{"formula": "tetragonal SnHfO4", "sg": "I41/a", "case": "under an applied pressure of 8 GPa", "xc": "MS2", "hole effective mass (harmonic mean over directions) [mₑ]": 1.809}
{"formula": "monoclinic platinum diarsenide (PtAs2)", "sg": "C2/c", "xc": "PBEsol", "remark": "doubtful", "hole effective mass (harmonic mean over directions) [mₑ]": 0.962}